Computed values

According to PBE, the (110) surface of LiBi [P4/mmm] (9.4 Å film) (remark: doubtful) has a density of states within about 0.2 eV of the Fermi level of 0.459 states/eV per atom.

At the PBE level, the (100) face of CoB [Pnma, No. 62] (10.2 Å slab) (remark: doubtful) shows a density of states within about 0.2 eV of the Fermi level of 0.562 states/eV per atom.

According to LDA, TiMoN2 [P-6m2] has a density of states within about 0.2 eV of the Fermi level of 0.353 states/eV per atom and a mean Fermi velocity of 2.041 10⁵ m/s.

According to r2SCAN, the (110) face of SrCu₂N₂ [P2/m, No. 10] (10.0 Å slab) has a density of states within about 0.2 eV of the Fermi level of 0.624 states/eV per atom.

At the BLYP level, the (112̄0) face of ThAl₂ [P6/mmm, No. 191] (6.6 Å slab) shows a density of states within about 0.2 eV of the Fermi level of 1.017 states/eV per atom.

According to PBE+rVV10L, rock-salt HfN [Fm-3m] has a density of states within about 0.2 eV of the Fermi level of 0.313 states/eV per atom and a mean Fermi velocity of 10.62 10⁵ m/s.

According to LDA, TiS₂ [P3̄m1, No. 164] (remark: doubtful) has a density of states within about 0.2 eV of the Fermi level of 0.206 states/eV per atom.

According to AM05, MgGePAs [R3m, No. 160] has a density of states within about 0.2 eV of the Fermi level of 0.346 states/eV per atom and a mean Fermi velocity of 3.243 10⁵ m/s.

According to r²SCAN+rVV10, ordered NiGe₀.₅Si₀.₅ [Pmc2₁, No. 26] has a density of states within about 0.2 eV of the Fermi level of 0.263 states/eV per atom.

According to PBE, a (101̄0) thin film of CV₂ (thickness of about 10 Å, with substitution of the outermost V by Ta) has a density of states within about 0.2 eV of the Fermi level of 0.729 states/eV per atom and a largest spin moment on one atom of 0.000 μB.

According to PBE, the (100) face of PdNiGeSi [Pmn2₁, No. 31] (6.8 Å slab) has a density of states within about 0.2 eV of the Fermi level of 0.435 states/eV per atom.

At the PBEsol level, the (010) face of Ga-I (3.8 Å slab) (remark: doubtful) shows a density of states within about 0.2 eV of the Fermi level of 0.414 states/eV per atom.

At the PBEsol level, the (001) surface of Hf2Ti3N5 [Immm] (22.9 Å film) shows a density of states within about 0.2 eV of the Fermi level of 0.456 states/eV per atom.

At the r2SCAN level, the (110) face of LiPd₂Sb [Fm3̄m, No. 225] (11.3 Å slab) shows a density of states within about 0.2 eV of the Fermi level of 0.396 states/eV per atom.

According to PBE, a (101̄0) thin film of AgTiGe (thickness t ≈ 12 Å (ordered-cell indices)) has a density of states within about 0.2 eV of the Fermi level of 0.807 states/eV per atom, a spin polarisation near the Fermi level of -6.89 % and a largest spin moment on one atom of 0.612 μB.

At the PBE level, the (001) face of delta′-Ti₂N (11.0 Å slab) shows a density of states within about 0.2 eV of the Fermi level of 0.639 states/eV per atom.

According to revPBE, NiSi2 [Fm-3m] has a density of states within about 0.2 eV of the Fermi level of 0.291 states/eV per atom and a mean Fermi velocity of 6.722 10⁵ m/s.

At the PBE level, the (112̄0) face of ordered Ta₀.₅Nb₀.₅C [P6̄m2, No. 187] (5.6 Å slab) shows a density of states within about 0.2 eV of the Fermi level of 0.272 states/eV per atom.

According to PBE+SOC, a (110) thin film of ScRu (thickness of about 9 Å, with substitution of the outermost Sc by Ti) has a density of states within about 0.2 eV of the Fermi level of 0.871 states/eV per atom.

According to r2SCAN, the (110) face of LaPtGe [I4₁md, No. 109] (7.6 Å slab) has a density of states within about 0.2 eV of the Fermi level of 0.678 states/eV per atom.

According to PBE, the (001) surface of rock-salt SnAs [Fm-3m] (11.4 Å film) (remark: doubtful) has a density of states within about 0.2 eV of the Fermi level of 0.448 states/eV per atom.

At the PBEsol level, the (111) face of beta-Co (8.0 Å slab) shows a density of states within about 0.2 eV of the Fermi level of 0.750 states/eV per atom, a spin polarisation near the Fermi level of -60.84 % and a largest spin moment on one atom of 1.782 μB.

According to PW91, the (001) face of MoGe₂ [Pnma, No. 62] (17.1 Å slab) has a density of states within about 0.2 eV of the Fermi level of 0.306 states/eV per atom.

According to PBEsol, BaCd2Sb2 [P-3m1] (remark: doubtful) has a density of states within about 0.2 eV of the Fermi level of 0.042 states/eV per atom.

At the r²SCAN+SOC level, the (100) face of LaAgAl₃ [I4mm, No. 107] (10.9 Å slab) shows a density of states within about 0.2 eV of the Fermi level of 0.465 states/eV per atom.

At the r2SCAN level, rock-salt InP shows a density of states within about 0.2 eV of the Fermi level of 0.483 states/eV per atom and a mean Fermi velocity of 7.120 10⁵ m/s.

At the AM05 level, the (112̄0) face of PtAgCu₃ [R3m, No. 160] (5.5 Å slab) shows a density of states within about 0.2 eV of the Fermi level of 0.380 states/eV per atom.

According to PBE, Nb2CN [P3m1] has a density of states within about 0.2 eV of the Fermi level of 0.675 states/eV per atom.

According to PBEsol, the (101) face of PdPb₂ [I4/mcm, No. 140] (11.3 Å slab) (remark: doubtful) has a density of states within about 0.2 eV of the Fermi level of 0.422 states/eV per atom.

According to PBE, the (110) face of NiAg [Pm3̄m, No. 221] (12.7 Å slab) has a density of states within about 0.2 eV of the Fermi level of 1.367 states/eV per atom and a largest spin moment on one atom of 0.514 μB.

According to PBEsol, Ni₂InSb [Pmn2₁, No. 31] has a density of states within about 0.2 eV of the Fermi level of 0.381 states/eV per atom.

According to PBEsol, the (100) surface of TiSi [Cmmm] (3.6 Å film) (remark: doubtful) has a density of states within about 0.2 eV of the Fermi level of 0.932 states/eV per atom.